{"formula": "gaseous ZrCl(NH2)3⁻", "case": "doublet, anion of: triamidochlorozirconium", "xc": "ωB97X-D3(BJ)", "remark": "the ion is at best metastable", "largest ∠N–Zr–N [degrees]": 140}